Crystal	Symmetry	System	Theory	Remark	Result
hexagonal Ge2WZr	P-6m2, hexagonal	same cell size and shape as WTiGe2	r2SCAN	-	mean Fermi velocity ⟨vF⟩ 4.290 10⁵ m/s; orientationally averaged unscreened plasma frequency 5.044 eV; ωp (basal plane) 5.551 eV; unscreened plasma frequency along c 3.836 eV; directionally averaged resistivity–mean free path product 12.84 10⁻¹⁶ Ω m²; (ρλ)_ab 10.34 10⁻¹⁶ Ω m²
hcp Co	-	-1% uniaxial deformation along [1-100]	PBEsol	doubtful	mean Fermi velocity ⟨vF⟩ 3.470 10⁵ m/s
rhombohedral CCdHf2	R-3m, rhombohedral	-	PBEsol+SOC	doubtful	mean Fermi velocity ⟨vF⟩ 4.038 10⁵ m/s
cubic IrLa2Rh	Fm-3m, cubic	-	r2SCAN	doubtful	mean Fermi velocity ⟨vF⟩ 3.730 10⁵ m/s
tetragonal ordered AgGe0.5Sn0.5	P4/mmm, tetragonal	-	HSE06	doubtful	mean Fermi velocity ⟨vF⟩ 11.46 10⁵ m/s
Zr2AgAl	P4/mmm	+1.5% uniaxial strain along [110], other dimensions held	LDA	-	mean Fermi velocity ⟨vF⟩ 3.435 10⁵ m/s
tetragonal Nb2ScSi	P4/mmm, tetragonal	same cell size and shape as ScNb2Al	PBEsol	doubtful	mean Fermi velocity ⟨vF⟩ 2.866 10⁵ m/s
tetragonal ordered AlSb0.5As0.5	P4/mmm, tetragonal	-1.2% uniaxial deformation along [110]	PBEsol	doubtful	mean Fermi velocity ⟨vF⟩ 6.268 10⁵ m/s
cubic NbRuTaW	F-43m, cubic	-	r2SCAN	doubtful	mean Fermi velocity ⟨vF⟩ 3.248 10⁵ m/s
orthorhombic AuInSb2	Cmmm, orthorhombic	-	TM	doubtful	mean Fermi velocity ⟨vF⟩ 6.869 10⁵ m/s
rhombohedral AuBaCaGa	R3m, rhombohedral	same cell size and shape as BaCaIrGa	r2SCAN	doubtful	mean Fermi velocity ⟨vF⟩ 3.106 10⁵ m/s
cubic IrNbTaV	F-43m, cubic	-	optB88-vdW	doubtful	mean Fermi velocity ⟨vF⟩ 2.730 10⁵ m/s
GeCu	P63/mmc	-	vdW-DF3-opt2	doubtful	mean Fermi velocity ⟨vF⟩ 10.17 10⁵ m/s
tetragonal IrPt3	P4/mmm, tetragonal	-	PBEsol	doubtful	mean Fermi velocity ⟨vF⟩ 3.339 10⁵ m/s
monoclinic AgIn2Sb	Cm, monoclinic	-	optB88-vdW	doubtful	mean Fermi velocity ⟨vF⟩ 8.195 10⁵ m/s
orthorhombic Cu3Ir	Pmm2, orthorhombic	-	r2SCAN	doubtful	mean Fermi velocity ⟨vF⟩ 3.977 10⁵ m/s
rhombohedral ErKTe2	R-3m, rhombohedral	-	PBEsol	-	mean Fermi velocity ⟨vF⟩ 0.540 10⁵ m/s; spin polarisation of the electronic states near the Fermi level -86.78 %; largest atomic spin magnetic moment 2.659 μB
L12 AgCu3	Pm-3m, cubic	-	LDA	doubtful	mean Fermi velocity ⟨vF⟩ 8.539 10⁵ m/s
SrLa2Ag	P4mm	-	PBEsol	doubtful	mean Fermi velocity ⟨vF⟩ 2.474 10⁵ m/s
tetragonal Al2LaSb	P4/mmm, tetragonal	-	vdW-DF-C09	doubtful	mean Fermi velocity ⟨vF⟩ 5.972 10⁵ m/s
tetragonal SZr	P4/nmm, tetragonal	(001)-plane biaxial strain: +1%	HSE06	doubtful	mean Fermi velocity ⟨vF⟩ 5.529 10⁵ m/s
Y2RuNi	P4/mmm	-	HSE12	doubtful	mean Fermi velocity ⟨vF⟩ 6.037 10⁵ m/s
LaSbAs	P-6m2	-	HSEsol	doubtful	mean Fermi velocity ⟨vF⟩ 8.308 10⁵ m/s
CaZrCu2	P4/mmm	-	LDA (VWN)	doubtful	mean Fermi velocity ⟨vF⟩ 2.844 10⁵ m/s
CuAg2Al	I4/mmm	-	r2SCAN	doubtful	mean Fermi velocity ⟨vF⟩ 12.82 10⁵ m/s
hexagonal BaNi	P63/mmc, hexagonal	-	r²SCAN+rVV10	doubtful	mean Fermi velocity ⟨vF⟩ 2.520 10⁵ m/s
tetragonal CuMg2Sn	P4/mmm, tetragonal	same cell size and shape as Mg2AuSn	HSE06	doubtful	mean Fermi velocity ⟨vF⟩ 10.41 10⁵ m/s
NiAs-type ScTe	P63/mmc, hexagonal	-	v2-sregTM	doubtful	mean Fermi velocity ⟨vF⟩ 2.913 10⁵ m/s
cubic TeTi3	Pm-3m, cubic	-	r²SCAN+SOC	doubtful	mean Fermi velocity ⟨vF⟩ 2.512 10⁵ m/s
tetragonal Nb2PdPt	P4/mmm, tetragonal	-	LDA	doubtful	mean Fermi velocity ⟨vF⟩ 5.240 10⁵ m/s
hexagonal GeIrTa	P-6m2, hexagonal	-	HISS+SOC	doubtful	mean Fermi velocity ⟨vF⟩ 5.787 10⁵ m/s
tetragonal MgPd2Pt	P4/mmm, tetragonal	-	SCAN	doubtful	mean Fermi velocity ⟨vF⟩ 3.675 10⁵ m/s